Calculated properties

## F-43m GaP host with germanium incorporated at 3.12% of the phosphorus lattice positions (7.7×10²⁰ cm⁻³), periodic array of neutral dopants, at the undoped r2SCAN lattice, no spin-orbit coupling
HSE06 on r2SCAN geometries results
remark: not checked against measurements
distance of E_F below the VB edge: 0.193 eV
distance of the Fermi level below the bottom of the conduction band: 2.269 eV

## Ge (space group Fd-3m), Cu on Ge's site at the perfect screw dislocation, Burgers vector 1/2⟨110⟩, line along ⟨110⟩, core structure: glide set, reconstructed with a double period, one defect per 16.1 Å of line
r²SCAN results
distance between copper and its closest atom in the bulk, charge -2: 2.30 angstrom
Löwdin atomic charge on Cu in the bulk (q = -2): 0.80 e
Hirshfeld magnetic moment of Cu in the bulk in charge state -2: 0.14 μB

## near-interfacial H_i defect in an a-Al₂O₃/a-Si₃N₄ stack, 0.5 Å into the amorphous Al2O3 from interface 2, bonded to 1 O at charge +1, bonded to 2 Al at charge -1
TASK results
remark: one site in one model; a metastable level in HSE06; the H stays a proton, with its electrons on the stack's own atoms; its depth differs with its charge; the same calculation in HSE06 missed its lab check
(+1/0) charge transition level above the a-Si₃N₄ VBM: 1.96 eV
(0/-1) charge transition level above the a-Si₃N₄ VBM: 0.34 eV

## hydroxylated monoclinic HfO2(-111), with 2.3 terminal OH and 2.3 bridging OH per nm², reaction O-H* + O-Hf(OMe)3* → (O)2Hf(OMe)2* + MeOH (later ligand exchange; following O-H* + Hf(OMe)4 → O-Hf(OMe)3* + MeOH; the grafted Hf is bonded to two O of the surface), 1.31 nm² cell
rev-vdW-DF2//r2SCAN+rVV10 results
remark: r2SCAN+rVV10 missed its lab check on barriers; the path ends above the lowest product, and the step's own rise may be far lower
effective energy barrier including the desorption step (largest climb from any state to any later state): 3.27 eV

## amorphous gallium zinc oxide with an atomic Ga:Zn ratio of 5:1, O atom (bonded to 3 Ga; 3.45 Å from the defect) at an O vacancy (charge +2; the missing O was bonded to 4 Ga; nearest metals Ga at 2.0 Å, Ga at 2.1 Å, Ga at 2.3 Å, Ga at 2.4 Å and Ga at 3.6 Å)
r²SCAN results
remark: not checked against measurements; a learned potential made the glass; without the cell's charged background, about 0.2 eV higher per unit of positive charge; with the core hole its sign may differ
initial-state O 1s binding energy relative to the average for oxygen in the defect-free film: 0.23 eV
O 1s binding energy shift without final-state effects, relative to the same atom in the absence of the defect: 0.06 eV

## an O vacancy near the interface of amorphous La2O3 on amorphous SiO2, 0.8 Å into the amorphous La2O3 from interface 2, at a site bonded to 3 La + 1 Si, Fermi level at the VBM of amorphous La2O3, against O2 molecules
r²SCAN results
remark: one site in one model; the defect moves or rebonds away from this site; not converged with the cell's size; not checked against measurements
formation energy, charge state +1: 4.34 eV

## Al(N(CH3)2)2(Me-amd) adsorbed on Al/Cu-terminated η2-CuAl(001) (axes b < c < a), Me-amd: N,N'-dimethylacetamidinate
rev-vdW-DF2 results
remark: this method missed its lab check on binding energies
ΔG of adsorption at 200 °C and a pressure of 10 Pa, harmonic adsorbate model: -1.14 eV
ΔG of adsorption at 300 °C and a pressure of 10 Pa, harmonic adsorbate model: -0.76 eV
ΔG of adsorption at 400 °C and a pressure of 10 Pa, harmonic adsorbate model: -0.38 eV

## A-lanthanum sesquioxide, (Si_La–V_La) defect complex, charge -1, spin 1/2, about C1 symmetry, nucleus: Si with 4 O at 1.63 to 1.68 Å and 1 La at 3.25 Å, part of the defect, 3.85 Å from the atom with the most spin
HSE results
remark: this charge is never the stable one; the isotropic part lacks core polarization
smallest-magnitude principal value of the ²⁹Si hyperfine tensor: -0.26 MHz
²⁹Si A-tensor principal component of second-largest magnitude: 0.46 MHz
largest-magnitude principal component of A(²⁹Si): 0.48 MHz

## amorphous indium gallium oxide with an atomic In:Ga ratio of 3:1, O atom (bonded to 2 In and 1 Ga; 3.47 Å from the defect) at an O vacancy (charge 0; the missing O was bonded to 3 In; nearest metals In at 1.6 Å, In at 1.8 Å, In at 2.3 Å, Ga at 3.6 Å and In at 3.8 Å)
HSE06 on r2SCAN geometries results
remark: such values missed their lab check; a learned potential made the glass
C_Q (e²qQ/h) of ¹⁷O: 4.28 MHz

## reaction Ni(iPr-amd)2(g) + 4 SiH2Cl2(g) → NiSi2(s) + 2 SiCl2(g) + 6 C2H4(g) + 4 HCN(g) + 5 H2(g) + 4 HCl(g), iPr-amd: N,N'-diisopropylacetamidinate
rev-vdW-DF2 results
remark: this method missed its lab check, putting depositions too far uphill
ΔE_rxn (electronic): 16.51 eV
reaction Gibbs energy at 200 °C with all gaseous species at partial pressures of 1 bar: 3.43 eV
reaction Gibbs energy at 300 °C with all gaseous species at partial pressures of 1 bar: 1.08 eV
reaction Gibbs energy at 400 °C with all gaseous species at partial pressures of 1 bar: -1.27 eV

## adsorbate-free monoclinic WO₃(001), reaction MeOH → OMe* + H* (dissociative adsorption), 1.08 nm² cell
r2SCAN+rVV10 results
new H-O bond length in the product: 0.96 angstrom
new O-W bond length in the product: 1.90 angstrom

## Ge3≡Ge• dangling bond near the GeO₂/Ge(001) interface, 1.5 Å into the Ge from interface 2, total charge 0, reaction: Ge• + NH3 → Ge-NH2 + H
RPBE results
remark: one path at one site in one model; the bonds that change differ from those named; the released atom ends up bonded, not free; an end point may not be fully relaxed; may include a change elsewhere in the stack; not checked against measurements
relative energy of the transition state (zero: separated neutral dangling bond and NH₃ gas molecule): 2.21 eV
final-state energy on the reaction path, measured from the unreacted neutral dangling bond and isolated NH₃: 1.31 eV

## cobalt disilicide (space group Fm3̄m), Pt randomly substituted for Co, 12.1 per 100 lattice sites, or 36% of the Co sites
GGA-PBEsol results
root mean square deviation (RMSD) of atomic positions from the lattice sites: 0.13 angstrom
max. principal strain vs. ideal crystal of equal volume, any cell, ±2 % points: 0.5 %

## (213̄1) twin grain boundary in hcp zirconium
LAK + Landauer transport results
remark: the same calculation in r2SCAN missed its lab check; may depend on the cell's size
Sharvin-corrected specific resistance: 3.04 fΩ m²
mean electron reflection probability: 59.2 %
G/A (Landauer): 0.1944 ×10¹⁵ S/m²

## Si2ON2 (space group Cmc21), F on N's site
DD-RSH-CAM results
remark: the host's gap may be too wide
(0/2−) charge transition level above the VBM: 5.92 eV
(0/2−) charge transition level below the CBM: 2.21 eV

## AlMo₃ (space group Pm3̄n), Cr_Mo defect
RPBE on r2SCAN geometries results
remark: not checked against measurements
solution energy of Cr relative to bulk Cr and bulk Mo: 0.45 eV

## Pmc2₁ MgZnO₂ with an Sb-for-Zn substitution level of 3.12% (6.6×10²⁰ cm⁻³), ordered alloy, periodic array of neutral dopants, at the undoped r2SCAN lattice, site symmetry m, no spin-orbit coupling
r²SCAN results
remark: the same calculation in HSE06 missed its lab check; another form is close in energy, and other methods may prefer it
rigid-band optical effective mass of the undoped host along the a axis at the same electron density: 0.429 m_e
rigid-band optical effective mass of the undoped host along the b axis at the same electron density: 0.448 m_e
electron optical mass parallel to c for the rigid-band host at equal carrier concentration: 0.439 m_e

## aluminium nitride(1 0 0) surface (space group F4̄3m), 19.7 Å slab, relaxed in the 1×1 cell, cut between atomic planes 1.09 Å apart, with N outermost on one side and Al on the other, on the side cut with Al outermost, for the outermost Al atom
r²SCAN results
remark: may depend on the slab's thickness
outward relaxation relative to the bulk-terminated position: 0.01 angstrom
in-plane displacement from the bulk position: 0.00 angstrom
Bader charge: 1.26 e
minimum Al-N distance: 1.901 angstrom
local magnetic moment: 0.09 μB

## pristine (1̄11) facet of m-ZrO₂, Si atom (bonded to 4 O, and to O of the surface) of intact adsorbed Si(OEt)4, coverage 0.75 per nm²
r2SCAN ΔSCF on r2SCAN+rVV10 geometries results
remark: not checked against measurements
core-level Si 2p3/2 binding-energy shift (relative to Si bonded to 4 O in gaseous Si(OEt)4): 0.53 eV
initial-state part of the Si 2p3/2 shift (relative to Si bonded to 4 O in gaseous Si(OEt)4): 1.94 eV
final-state (screening) part of the Si 2p3/2 shift (relative to Si bonded to 4 O in gaseous Si(OEt)4): -1.41 eV

## amorphous indium zinc oxide with an atomic In:Zn ratio of 1:1, Zn atom (bonded to 5 O; to 4 O without the defect; 3.13 Å from the defect) at an O vacancy (charge 0; the missing O was bonded to 2 In and 2 Zn; nearest metals In at 1.4 Å, Zn at 1.7 Å, In at 2.6 Å, Zn at 2.7 Å and Zn at 3.0 Å)
LAK on r2SCAN geometries results
remark: such values missed their lab check; a learned potential made the glass; it may ionize in a larger cell
nuclear quadrupole coupling constant C_Q of ⁶⁷Zn: -21.3 MHz

## the aqueous cleavage of the Ge-Ge bond of GeH(GeH3)(OH)-GeH3 (a cluster model of germanium) by NH2O⁻, 3 further explicit waters, etchant at 1 mol/L, associative path
r2SCAN-D4/SMD//B3LYP-D4 results
remark: this method missed its lab check; the vibrations don't confirm a saddle
free energy of the second transition state (Ge–Ge bond breaking) with respect to the isolated reactants at 25 °C: 68.4 kJ mol⁻¹

## La₂Si₂O₇ glass, reaction La-O + NH3 → La-NH2 + H-O of one molecule with one La-O bond, at one 2.68 Å bond picked as typical, with the attacked La bonded to 7 O, and the leaving O to 1 Si and 3 La at angles of 88°, 102° and 105° to the bond
rev-vdW-DF2 on r2SCAN+rVV10 geometries results
remark: barely checked against measurements; a learned potential made the glass; other bonds change too; probably about 0.2 eV too low, to judge by coupled cluster on molecules; the search is unsure in glasses with a metal; includes a lasting rearrangement of the glass; a higher saddle may lie on the way
barrier height ΔE‡ relative to the infinitely separated molecule and glass: 1.85 eV

## Co substituting for Si at the coincidence interface of tetragonal WSi₂(110) with Ti-terminated TiN(111), one solute atom per 0.71 nm², matched at 4:9 surface cells, rotated by 0.2°, TiN strained by 1.2% and 0.4%
r²SCAN results
remark: not checked against measurements; an idealized interface, with no sites tried inside the TiN; may not be fully relaxed; the conductor would break within itself first
impurity segregation energy to the cleaved TiN face from substitutional solution in bulk WSi₂ (negative favours segregation): 0.35 eV

## N₂TaTi (space group I4₁/amd), Fᵢ defect, most stable site, F taken from F2 gas
r2SCAN+rVV10 on rescaled r2SCAN geometries results
remark: not checked against measurements; the real crystal is probably full of vacancies, unlike this ideal one
energy of solution ΔE_sol (ZPE not included): 1.14 eV
energy of dissolution (r2SCAN ZPVE included): 1.18 eV